Calculated properties

Co2YB2 in I4/mmm by PET-OMAD-S (machine-learned potential) (remark: without LO-TO splitting) → highest phonon wavenumber at q = 0 (without LO–TO splitting) 600 cm⁻¹
AuBaSb in P63/mmc by GGA-PBEsol (remark: without LO-TO splitting) → highest phonon wavenumber at q = 0 (without LO–TO splitting) 144 cm⁻¹
CdSrGe in P-6m2 by GGA-PBEsol (remark: without LO-TO splitting) → highest phonon wavenumber at q = 0 (without LO–TO splitting) 196 cm⁻¹
ZnMgSSe in R3m by GGA-PBEsol (remark: without LO-TO splitting) → highest phonon wavenumber at q = 0 (without LO–TO splitting) 350 cm⁻¹